Computed values

Within PET-OMat-S (machine-learned potential), MoZrN2 in P-6m2, hexagonal is found to have a formation energy from the elements of -0.90 eV atom⁻¹. In2YN3 in C2/c, monoclinic was studied in LDA (remark: doubtful: it includes the strain energy of another functional's geometry), where its formation energy from the elements equals -0.91 eV atom⁻¹.